First-principles data

gas-phase reaction Al(CH3CH(CH3)O)I2 → Al(CH3CH(CH3)O)I + I / rev-vdW-DF2//PBE0-D3(BJ) (remark: not checked against measurements) / ΔH_r(T = 298 K): 312.2 kJ/mol
free-standing (001) slab of polar orthorhombic (Pca21) Hf0.5Zr0.5O2 with 8 cation layers, 2 H2O adsorbed per side and 1 H⁺ moved to the negative side from the positive side for every 26 Å², alternately stacked Hf and Zr planes, polar direction parallel to c / HSE06 on r²SCAN+rVV10 geometries (remark: not checked against measurements; sensitive to the arrangement of H; the k-mesh can miss a band edge) / E_ea relative to the bulk conduction-band edge (positively polarised face): 1.18 eV / electron affinity from the bulk CBM at the negative polar surface: 0.30 eV
H-free amorphous silicon oxycarbide with 9 at.% C (Si42C10O64 model), one He atom, at one cell's lowest site, centred 2.97 Å from the nearest atom of the undisturbed glass, closest contacts He to O 2.98 Å and He to O 2.98 Å, at rest / r²SCAN+rVV10 (remark: the glass is a bond-switching model) / Bader topological charge of He: -0.01 e / largest single-atom displacement of the glass network: 0.01 Å / deformation energy of the glass: 0.00 eV
gas-phase reaction As(NMe2)3 → As(NMe2)2 + NMe2 / PBE0-D3(BJ) (remark: not checked against measurements) / bond dissociation enthalpy at 298 K: 228.0 kJ/mol / reaction entropy at 298 K and 1 bar: 210 J/(mol K)
interstitial-type H defect near the boundary of non-crystalline Al2O3 on non-crystalline SiO2, 3.6 Å inside a-SiO2 from interface 2, coordinated by 1 O (q = +1) or 1 Si (q = -1), E_F = E_V of a-Al2O3, H2 molecule reference / HSE06 (remark: one site in one model; a lower state of another sort isn't counted; not checked against measurements) / E^f (q = 0): 2.28 eV
ZrCp(NMe2)3 adsorbed on bare Cu(111), undissociated, 0.67 molecules/nm² / r²SCAN+rVV10 / net atoms-in-molecules (Bader) charge on the adsorbate: 0.08 e / ΔΦ_ads: -1.53 eV
GaN:Si (P6₃mc) with [Si] = 9.2×10²⁰ cm⁻³ (2.08% of Ga sites), periodic dopants in charge state q = 0, undoped lattice parameters from r2SCAN, w/o SOC / r2SCAN (remark: not checked against measurements) / penetration of the Fermi level into the rigid conduction band of the undoped host filled with as many electrons: 1.173 eV / rigid-band DOS at E_F of the host at the same n-type carrier concentration: 1.7e+21 per eV per cm³
porous organosilicate glass (SiCOH) with two methyl groups to three Si (modelled as Si27C18O45H54), reaction Si-O + HF → Si-F + H-O of one molecule with one Si-O bond, at one 1.63 Å bond picked as typical, with the attacked Si bonded to 3 O and 1 C, and the leaving O to 2 Si at an angle of 133° to the bond / PBE0-D3(BJ) on r²SCAN+rVV10 geometries (remark: the glass is a bond-switching model) / computed Γ-point band gap of the cell before the molecule is introduced: 7.82 eV / computed band gap E_g of the simulation cell (Γ point, pre-reactive complex): 7.84 eV / computed electronic gap of the cell at k = 0 in the transition state (TS): 7.80 eV / computed zone-center band gap of the reacted supercell: 7.82 eV